First-principles data

Mo3RuNi2Si3 (P3m1), neutral Ru-on-Ni antisite (next to 5 Mo and 3 Si), 36-atom cell by PBE => mean outward shift of the defect site's first shell of neighbours 0.077 Å, largest shift of a host atom 0.183 Å
AuAgTe4 (P2/c), S substituting for Te (3-fold site), 1 in 16 by LDA (remark: doubtful: it includes the strain energy of another functional's geometry) => substitution energy 0.14 eV